We ran hybrid DFT (HSE06) on a C atom (bonded to 3 Si at 1.79 to 1.81 Å; 0.0 Å from the defect's centre; 0.8 Å into the 4H-SiC from the interface) at a C dangling bond (backed by three Si) (charge -1; 0.8 Å into the 4H-SiC from the interface) in a stack of SiO2 on (11-20) 4H-SiC (remark: one small model of the interface) and found that its IAO partial charge on C in the ground state is -1.22 e.